DFT results

Holes in Rb2TeI6 in Fm-3m was studied in r²SCAN + SOC (remark: The undoped crystal's own electrons and holes change the coefficient by 10 μV/K or more up to 10¹⁸ per cm³ at 900 K, and the second set's often at heavier doping and lower temperature too. Those values hang on the gap, and on giving electrons and holes the same relaxation time. r2SCAN usually makes a gap too narrow. HSE06 gives these bands a gap of 1.51 eV), where its Seebeck coefficient at 900 K (doping 1e+18 per cm³) equals 586 μV/K, its Seebeck coefficient at 900 K (doping 1e+19 per cm³) equals 553 μV/K, its Seebeck coefficient at 900 K (doping 1e+20 per cm³) equals 357 μV/K and its Seebeck coefficient at 900 K (doping 1e+21 per cm³) equals 159 μV/K. Positive charge carriers (holes) in BaAl2GeS6 in P1 was studied in r²SCAN + SOC, where its Seebeck coefficient at 900 K (doping 1e+18 per cm³) equals 787 μV/K, its Seebeck coefficient at 900 K (doping 1e+19 per cm³) equals 589 μV/K, its Seebeck coefficient at 900 K (doping 1e+20 per cm³) equals 391 μV/K and its Seebeck coefficient at 900 K (doping 1e+21 per cm³) equals 194 μV/K.